{"formula": "*BCl2 → *BCl + *Cl on Ru(0001) predosed with boron to 23.6 atoms nm⁻²", "case": "surface cell area 1.02 nm²", "xc": "rev-vdW-DF2", "remark": "the layer has a lower arrangement that the search missed; the barrier may be too high, as the path starts above the reactants' lowest state; the surface itself rearranges; the layer rearranges into a lower form than its reference; the search may have missed a lower arrangement of the layer", "boron-chlorine distance in the activated complex (bond being broken) [Å]": 2.39, "imaginary frequency of the transition state (magnitude, rigid slab) [1/cm]": 122, "q_ads(TS), net Bader charge [e]": -0.71, "zero-point vibrational energy correction to the forward reaction barrier [eV]": -0.02}